First-principles data

crystal & space group & method & formation energy [eV per atom] \\
\hline
MgCuGe & P4/nmm & r²SCAN & -0.19 \\
MoSbF₈ & C2/m & r2SCAN+U & -2.45 \\
Ag₂HgI₄ & P-42m & r2SCAN+rVV10 & -0.29 \\
NaLiBiSb & P2₁2₁2₁ & r2SCAN+rVV10 & -0.37 \\
K2BaSnTe4 & I-42m & r2SCAN+rVV10 & -1.16 \\
TlYSnS₃ & P3m1 & r²SCAN & -1.27 \\
CaCdO₂ & P6₃/mmc & r2SCANh & -2.17 \\
SrCaCl3 & Cmmm & r²SCAN & -2.40 \\